rock-salt InN, (110)-oriented surface, t$_{film}$ = 21.4 Å; PBE; DOS within ~0.2 eV of E$_F$ 0.091 states/eV per atom
Nb2SiC in P4/mmm; optB88-vdW; DOS within ~0.2 eV of E$_F$ 0.535 states/eV per atom; ⟨v$_F$⟩ 5.562 10⁵ m/s
tetragonal CNTi$_2$ in P4/mmm, (110)-oriented surface, t$_{film}$ = 10.7 Å; PBE; DOS within ~0.2 eV of E$_F$ 0.330 states/eV per atom
orthorhombic SiTi in Cmmm, (010)-oriented surface, t$_{film}$ = 6.3 Å; PBE; DOS within ~0.2 eV of E$_F$ 0.773 states/eV per atom
tetragonal LaScSi in I4/mmm, (100)-oriented surface, t$_{film}$ = 4.3 Å; PBE; DOS within ~0.2 eV of E$_F$ 1.305 states/eV per atom
rhombohedral Si$_2$Sr in R$\bar{3}$m, (11$\bar{2}$0)-oriented surface, t$_{film}$ = 9.7 Å; PW91; DOS within ~0.2 eV of E$_F$ 0.504 states/eV per atom
monoclinic Co$_2$IrNi in P2$_1$/m; PBE; DOS within ~0.2 eV of E$_F$ 1.217 states/eV per atom; spin polarization near E$_F$ -33.18 %; largest local magnetic moment (spin contribution) 1.853 μ_B
hexagonal AuGeLu in P6$_3$mc, (11$\bar{2}$0)-oriented surface, t$_{film}$ = 4.3 Å; PBE; DOS within ~0.2 eV of E$_F$ 0.359 states/eV per atom